HSE06 gives yttrium palladium arsenide (YPdAs) in P6₃mc, #186 a K_0 of 108 GPa.
AM05 gives HfSn₂SiO₈ in I4̄m2, #119 (remark: doubtful: it includes the strain energy of another functional's geometry) an enthalpy of formation of -2.14 eV atom⁻¹.
HSE06 predicts that VIrAl2 in P4/mmm (remark: without LO-TO splitting) has a highest Γ-point phonon frequency of 402 cm-1.
PBEsol predicts that GaBP₂ in P4̄m2, #115 (-1% uniaxial strain parallel to [001]) has a strain energy of 0.924 meV per atom and a uniaxial normal stress (compression negative) of -1.875 GPa.
PBEsol predicts that Nb₂CuCS₂ in P3m1, #156 (-0.5% (112̄0) biaxial strain) has a mean atomic volume of 14.2 Å^3/atom.
HSE03 gives TaSiP in P4/nmm, #129 a K_0 of 191 GPa.
HSE06 gives beryllium silver tin telluride (BeAg₂SnTe₄) in I4̄2m, #121 (sheared by +1.5% between the [100] and [001] axes) (remark: doubtful) a computed minimum direct band gap of 0.363 eV.
HSE06 predicts that ZrAgGa intermetallic in P6̄m2, #187 has a computed electronic band gap of 0.00 eV.
PBEsol predicts that Pt₃Pd₃Ag₃AlIn₂ in Cmm2, #35 has a mean atomic volume of 15.9 Å^3/atom.
In the lab, CdS (P63mc) shows a band gap of 2.42 eV (bulk). TASK predicts that wurtzite CdS has a computed electronic band gap of 2.67 eV.
PBEsol predicts that Sr2AuAl in R3m (on the lattice of Sr2PdAl) has an electrical resistivity at 300 K of 51.6 micro-ohm cm.
HSE06 gives Cd₂BeS₂Te in P3m1, #156 a computed minimum direct band gap of 0.814 eV.